Simulation summary

Cu₃PdSn₄Sr₂ (P-4m2, tetragonal) was studied in r2SCAN meta-GGA, where its width of the energy range where the principal components of Re ε differ in sign equals 0.00 eV and its average interband ε₂ between 800 and 2500 nm equals 33.